Calculations on interstitial B in the subsurface region of the Si/Ti-terminated C54 TiSi2(131) surface (a < b < c, areal density 1.4 B nm⁻², lowest-energy site between 2.15 and 4.3 Å deep) with rev-vdW-DF2 yield a smallest of the three boron vibration frequencies in the rigid-lattice approximation of 475 cm^-1, a B vibrational frequency (second highest of three modes, frozen lattice) of 525 cm^-1 and a B vibrational frequency (highest of three modes, frozen lattice) of 641 cm^-1.